Computed values

cubic Pt (Fm-3m, #225), densely packed, square-faceted A step on the (111) facet, not reconstructed, height of one monolayer by r2SCAN+rVV10 on rescaled PBEsol geometries (remark: not checked against measurements; run without spin, though a magnetic state lies lower; not resolved from the numerical error) → step-step repulsion coefficient A (in an energy per length of A/w² for terraces of width w) 634 meV Å
MoSi2, step edge parallel to [001] between (110) terraces, C11b structure, unreconstructed, monolayer-high step by r2SCAN+rVV10 on rescaled PBEsol geometries (remark: not checked against measurements; fitted to a few narrow terraces) → step-step repulsion coefficient A (in an energy per length of A/w² for terraces of width w) 671 meV Å
cubic Cu (Fm-3m, #225), step edge parallel to [001] between (110) terraces, not reconstructed, height of one monolayer by r2SCAN+rVV10 on rescaled PBEsol geometries (remark: not checked against measurements; not resolved from the numerical error) → step-step repulsion coefficient A (in an energy per length of A/w² for terraces of width w) 15 meV Å